Simulation summary

Compound, Space group, Method, Modulus of rigidity (G) [GPa], Young's modulus of elasticity [GPa]
GaAsO4, Cmmm, r2SCAN, 126, 317
Cr4Al3B4, #71, r2SCAN, 173, 404
Be2Si5N8, #111, r2SCAN, 170, 409
Sr2CaAlO4F, #69, r2SCAN, 68, 167
CuZnO2, #5, r2SCAN+U, 48, 129
Ba3BiO, #221, r2SCAN+rVV10, 24, 62
Cs4Hf3O7(O2), P-1, r2SCAN, 19, 49
InHfTaO6, #102, r2SCAN, 95, 249
W7N, #38, r2SCAN, 165, 424
WO2, Pbcn, r2SCAN+rVV10, 129, 337
BeAlAsPo, #160, r2SCAN+rVV10, 39, 97
AgCuInGaTe4, #82, r2SCAN+rVV10, 20, 52